Simulation summary

With PET-OMat-S (machine-learned potential), we obtain for neutral antisite Ni on the Se sublattice (Ni_Se) (site 3 of 3) in a sheet of Ni₂Se₃S (relative to the pure elements, supercell of 36 atoms) a defect formation energy of 1.40 eV.

With MS-B86bl, we obtain for neutral antisite B on the Pt sublattice (B_Pt) (6-fold site) in BaLaPt₈B₂ (space group P6/mmm) (relative to the pure elements, supercell of 36 atoms) (remark: doubtful: it includes the strain energy of another functional's geometry) a defect formation energy of 1.66 eV.

Calculations on a neutral O vacancy (V_O) in Ba₃NiN₂O (space group P4/mmm) (relative to the pure elements, supercell of 28 atoms) with DFT (PBEsol) yield a defect formation energy of 5.26 eV.

Calculations on the neutral Ar interstitial (Arᵢ) in Zr₂Ti₂GeSi (space group P4mm) (relative to the pure elements, supercell of 24 atoms) with r2SCAN meta-GGA yield a defect formation energy of 7.34 eV.

With optPBE-vdW, we obtain for a neutral Li interstitial in Ag3As2O8 (space group P-1) (26-atom cell, from the pure elements) (remark: doubtful: it includes the strain energy of another functional's geometry) a defect formation energy of -3.66 eV.

With DFT (PBEsol), we obtain for a neutral Na vacancy (V_Na) (site 3 of 3) in Na₃MoO₃F₃ (space group R3) (relative to the pure elements, supercell of 30 atoms) a defect formation energy of 5.44 eV.

Calculations on a neutral Al vacancy (V_Al) in Y₃CuAl₃Ge₂ (space group P31m) (relative to the pure elements, supercell of 27 atoms) with vdW-DF3-opt2 (remark: doubtful: it includes the strain energy of another functional's geometry) yield a defect formation energy of 1.57 eV.

With DFT (PBEsol), we obtain for a neutral Pt vacancy (site 2 of 5) in MoCrPt14 (space group P4/mmm) (32-atom cell, from the pure elements) a defect formation energy of 1.05 eV.